{"formula": "ScAlNb2O8", "sg": "Cm", "case": "neutral O vacancy (site 8 of 8), 36-atom cell", "xc": "DFT-HSE06", "calculated widest DOS gap near the Fermi level E_F [eV]": 3.190, "calculated E_gap (HOMO-LUMO) [eV]": 1.776}
{"formula": "Sc4BBrCl4", "sg": "C2/m", "case": "neutral Sc vacancy (next to 2 B, 2 Br and 2 Cl), 30-atom cell", "xc": "DFT-r2SCAN", "electronic DOS in a window of about ±0.4 eV centered on the Fermi energy [states/eV per atom]": 0.324}
{"formula": "Nb5Ga3", "sg": "I4/mcm", "case": "(101) surface, 11.3 Å film", "xc": "r²SCAN+SOC", "work function [eV]": 4.01}
{"formula": "Sn2TaS6", "sg": "C2/m, no. 12", "case": "2D sheet, 1 ML", "xc": "DFT (LDA)", "remark": "doubtful: it includes the strain energy of another functional's geometry", "formation energy [eV per atom]": -0.65}
{"formula": "BaSrAgSbO6", "sg": "I-4", "xc": "MACE-MPA-0 (machine-learned potential)", "formation energy [eV per atom]": -1.84}
{"formula": "cubic perovskite strontium ferrate(IV)", "case": "substitutional zirconium impurity at the strontium site, substitution level 1/7", "xc": "DFT-r2SCAN", "a [Å]": 3.846, "per-atom volume change ΔV/V_0 [%]": 1.433}
{"formula": "Ca2Au6Sb", "sg": "P-3m1", "case": "(10-10) surface, 22.0 Å film", "xc": "HISS", "remark": "doubtful: it includes the strain energy of another functional's geometry", "E_surf [J m⁻²]": 0.83}
{"formula": "Ga5Ru2Sr", "sg": "C2/m, no. 12", "xc": "DFT-HSE06", "volume [Å^3/atom]": 18.6}
{"formula": "Al3Fe4Si", "sg": "P4/mmm, no. 123", "xc": "TM", "electronic DOS in a window of about ±0.4 eV centered on the Fermi energy [states/eV per atom]": 0.949, "spin polarisation near the Fermi level [%]": -48.59, "maximum atom-resolved spin moment [Bohr magnetons]": 0.678}
{"formula": "Sr3Li4Ge2N6", "sg": "C2/m, no. 12", "case": "substitutional phosphorus impurity at the nitrogen site (5-fold site), substitution level 1/18", "xc": "DFT-HSE06", "substitutional energy [eV]": 0.29}
{"formula": "ZnAl3", "sg": "P4/mmm", "case": "(110) surface, 6.0 Å film", "xc": "DFT-r2SCAN", "work function [eV]": 4.57}
{"formula": "NiNbSi(100) slab", "sg": "P4/nmm, no. 129", "case": "t_film = 3.5 Å", "xc": "DFT-HSE06", "work function [eV]": 4.21}
{"formula": "NbSr2O4", "sg": "I4/mmm, no. 139", "case": "substitutional indium impurity at the niobium site, substitution level 1/5", "xc": "r²SCAN+rVV10", "substitutional energy [eV]": 1.88}
{"formula": "Pd3Ti5(110) slab", "sg": "P4/mmm, no. 123", "case": "t_film = 6.1 Å", "xc": "DFT-HSE06", "calculated energy band gap [eV]": 0.00}
{"formula": "La2ZnGe", "sg": "Fm-3m", "case": "Gd substituting for La, 1 in 16", "xc": "DFT-r2SCAN", "substitutional energy [eV]": 0.19}
{"formula": "NaSr2Ta3O9", "sg": "P-3m1", "case": "neutral Na-on-Ta antisite (site 2 of 2), 30-atom cell", "xc": "DFT-PBEsol", "electronic DOS in a window of about ±0.4 eV centered on the Fermi energy [states/eV per atom]": 0.000}